Calculated properties

- AuNiPdSn (space group P3m1): PET-OMat-S (machine-learned potential) elastic tensor component C44 24.70 GPa, VRH Poisson's ratio 0.420, polycrystalline longitudinal sound velocity 3.347 km/s, transverse wave speed c_T in a polycrystalline solid 1.240 km/s, Debye temperature from elastic constants 158.1 K
- trigonal AlGa₃In₄N₈ (space group #156): GFN1-xTB (tight binding) elastic tensor component C44 30.01 GPa, VRH Poisson's ratio 0.316, empirical-model Hv 5.503 GPa, polycrystalline longitudinal sound velocity 4.919 km/s, transverse wave speed c_T in a polycrystalline solid 2.550 km/s, Debye temperature from elastic constants 344.9 K
- TiN: LDA elastic tensor component C44 176.5 GPa, VRH Poisson's ratio 0.230, polycrystalline longitudinal sound velocity 10.36 km/s, transverse wave speed c_T in a polycrystalline solid 6.137 km/s, Debye temperature from elastic constants 968.9 K; vs expt.: C44 163 GPa (cubic), Poisson's ratio 0.19 (polycrystal, 298 K), longitudinal speed of sound 9.4 km/s (Brillouin scattering), transverse speed of sound 5.72 km/s (Brillouin scattering), Debye temperature 636 K (B1, calorimetric, computed per mole of metal atoms, not per mole of all atoms, low-temperature specific heat)
- BiSbSTe2 (space group R3m): PET-OMat-S+D3(BJ) (machine-learned potential) elastic tensor component C44 24.37 GPa